DFT results

At the RPBE//r2SCAN+rVV10 level, the reaction 1/2 F2(g) → F(surface) on gold (111) surface, bare before adsorption, with 27.5 × 10¹⁴ F atoms/cm² adsorbed (lateral cell area of 0.87 nm²) (remark: r2SCAN+rVV10 missed its lab check; a rebuilt layer, which a real surface needn't reach) shows a ΔE_r averaged over coverage from 0 to this value of -1.29 eV and a coverage-averaged reaction energy, 20.6 nm⁻² → this coverage of -1.21 eV.
At the HSE06//r2SCAN+rVV10 level, the reaction O(surface) + 1/2 S2(g) → S(surface) + 1/2 O2(g) on initially bare α-quartz SiO2(0001), closed by siloxane bridges, after replacing 3.5 O per nm² by S (lateral cell area of 1.44 nm²) (remark: not checked against measurements) shows a ΔE_r averaged over coverage from 0 to this value of 2.95 eV.
At the r2SCAN+rVV10 level, the reaction H2O(g) → O(surface) + H2(g) on silver (100) surface, bare before adsorption, with 18.1 × 10¹⁴ O atoms/cm² adsorbed (lateral cell area of 1.33 nm²) (remark: this method missed its lab check; a rebuilt layer, which a real surface needn't reach; the slab may be too thin) shows a ΔE_r averaged over coverage from 0 to this value of 1.93 eV.
According to rev-vdW-DF2//r2SCAN+rVV10, the reaction H2S(g) → S(surface) + H2(g) on initially bare Nb(110), after adsorbing 6.5 S per nm² (0.92 nm² cell) (remark: r2SCAN+rVV10 missed its lab check) has a ΔE_r averaged over coverage from 0 to this value of -3.09 eV.
According to r2SCAN+rVV10, the reaction 1/2 O2(g) → O(surface) on tantalum (110) surface, bare before adsorption, with 3.3 × 10¹⁴ O atoms/cm² adsorbed (lateral cell area of 0.92 nm²) (remark: this method missed its lab check) has a ΔE_r averaged over coverage from 0 to this value of -5.44 eV and a coverage-averaged reaction energy, 1.1 nm⁻² → this coverage of -5.48 eV.
At the RPBE//r2SCAN+rVV10 level, the reaction S(g) → S(surface) on molybdenum (211) surface, bare before adsorption, with 6.2 × 10¹⁴ S atoms/cm² adsorbed (lateral cell area of 0.97 nm²) (remark: r2SCAN+rVV10 missed its lab check; r2SCAN+rVV10's magnetism here may be an artefact) shows a ΔE_r averaged over coverage from 0 to this value of -5.31 eV.
According to RPBE//r2SCAN+rVV10, the reaction 1/2 Cl2(g) → Cl(surface) on palladium (100) surface, bare before adsorption, with 6.6 × 10¹⁴ Cl atoms/cm² adsorbed (lateral cell area of 1.21 nm²) (remark: r2SCAN+rVV10 missed its lab check; its electronic state is in doubt; r2SCAN+rVV10's magnetism here may be an artefact) has a ΔE_r averaged over coverage from 0 to this value of -1.19 eV and a coverage-averaged reaction energy, 3.3 nm⁻² → this coverage of -0.88 eV.
According to rev-vdW-DF2//r2SCAN+rVV10, the reaction HF(g) → HF(surface, split or whole) on H-terminated Ge(111) (one H per top Ge atom) with 1.6 HF per nm² adsorbed (lateral cell area of 1.25 nm²) (remark: r2SCAN+rVV10 missed its lab check on metals; a rebuilt layer, which a real surface needn't reach) has a ΔE_r averaged over coverage from 0 to this value of -0.10 eV and a coverage-averaged reaction energy, 0.8 nm⁻² → this coverage of -0.46 eV.
According to rev-vdW-DF2//r2SCAN+rVV10, the reaction H(g) → H(surface) on H-covered 4H-SiC(11-20) (bare starting surface, 29.8 H nm⁻²) (lateral cell area of 1.07 nm²) (remark: r2SCAN+rVV10 missed its lab check on metals; a rebuilt layer, which a real surface needn't reach) has a ΔE_r averaged over coverage from 0 to this value of -3.02 eV.
At the rev-vdW-DF2//r2SCAN+rVV10 level, the reaction HCl(g) → Cl(surface) + 1/2 H2(g) on silicon (111) surface, initially bare with a (2×2) adatom and rest-atom structure, with 15.6 × 10¹⁴ Cl atoms/cm² adsorbed (lateral cell area of 1.53 nm²) (remark: r2SCAN+rVV10 missed its lab check on metals; a rebuilt layer, which a real surface needn't reach) shows a ΔE_r averaged over coverage from 0 to this value of -1.03 eV.
According to rev-vdW-DF2//r2SCAN+rVV10, the reaction HCl(g) → HCl(surface, split or whole) on GaN(10-10) passivated by one OH on each outermost Ga and one H on each outermost N, with 1.0 HCl per nm² adsorbed (lateral cell area of 0.99 nm²) (remark: not checked against measurements; a rebuilt layer, which a real surface needn't reach) has a ΔE_r averaged over coverage from 0 to this value of -1.44 eV.
At the RPBE//r2SCAN+rVV10 level, the reaction O(surface) + 2 HBr(g) → 2 Br(surface) + H2O(g) on tetragonal SrTiO₃(001) with TiO₂ termination, initially bare, after exchange of 0.8 O/nm², each for 2 Br (lateral cell area of 1.21 nm²) (remark: not checked against measurements) shows a ΔE_r averaged over coverage from 0 to this value of -1.59 eV.